{"compound": "pristine Ru(0001) against a methylated amorphous SiO2 model of SiOCH bearing 2.8 Si-CH3 and 1.4 OH groups per nm²", "system": "initial uptake of bis(ethylcyclopentadienyl)ruthenium after the inhibitor 1,3-dimethylimidazol-2-ylidene (100 Pa; a full layer wherever it stays), precursor at 10 Pa", "method": "transition-state theory on r2SCAN+rVV10 (no better than guessing on published processes)", "remark": "this method missed its lab check on sticking probabilities; first steps on ideal surfaces, not a film's selectivity; one patch of a glass that a learned potential made; the slab may have a lower form; this approach missed its lab check on selectivity; uptake on Ru(0001) is rough; uptake on SiOCH may be too high", "decadic logarithm of the uptake rate ratio r(Ru(0001))/r(SiOCH) at 250 °C": -5.6, "decadic logarithm of the uptake rate ratio r(Ru(0001))/r(SiOCH) at 350 °C": -5.6}